w-AlN, silicon atom occupying an aluminum lattice site complexed with a nitrogen vacancy defect, charge -3, spin 1/2, about Cs symmetry, nucleus: Al with 3 N at 1.91 to 1.93 Å and 1 Si at 2.35 Å, 2.35 Å from the atom with the most spin
functional: DD-PBE0 on HSE06 geometries
²⁷Al C$_{Q}$: -6.22 MHz
net unpaired spin inside the atomic Voronoi polyhedron: 0.029 electrons